Calculated properties

Compound & Space group & Case & Method & Result & experimental value \\
\hline
CsBi & P2$_1$/c & - & DFT-PBE & a 15.80 Å; length of lattice vector b 7.865 Å; c-axis lattice parameter 14.77 Å; density 5.371 g/cc; avg. NN distance r$_{NN}$ 3.491 Å; β (conventional cell) 112.9 ° & - \\
gallium(II) sulfide & P-6m2 & +3% (0001) biaxial strain & PBE+D3(BJ) & a 3.696 Å; c-axis lattice parameter 15.05 Å; density 3.798 g/cc; avg. NN distance r$_{NN}$ 2.372 Å; shortest Ga nearest-neighbour distance 2.372 Å; distance from Ga to its farthest first-shell neighbor 2.451 Å & unstrained GaS (P63/mmc): density = 3.86 g/cm³ (298 K) \\